Simulation summary

Q: What does HISS give for N on O's site near the interface of amorphous HfO2 on amorphous InGaZn4O7 (6.5 Å into the amorphous InGaZn4O7 from interface 2, at a site bonded to 1 Ga + 1 In + 2 Zn) (remark: one site in one model; a metastable level in HSE06; the same calculation in HSE06 missed its lab check)?
A: The transition level above valence band of amorphous InGaZn4O7 (0/-1) is 2.06 eV.

Task: estimate the HISS result for N-decorated O vacancy near the interface of amorphous Al2O3 on amorphous InGaZn4O7 (2.2 angstroms inside the InGaZn4O7 (amorphous) from interface 1) (remark: one site in one model; the defect moves or rebonds away from this site; includes a wider rearrangement of the stack; the same calculation in HSE06 missed its lab check).
Answer: transition level above valence band of amorphous InGaZn4O7 (+5/+4) 1.46 eV and transition level above valence band of amorphous InGaZn4O7 (+4/0) 1.89 eV